Computed values

According to r2SCAN, Heusler MgNi2In has a permittivity at 633 nm (ε1) of -4.5 and a permittivity at 633 nm (ε2) of 9.5.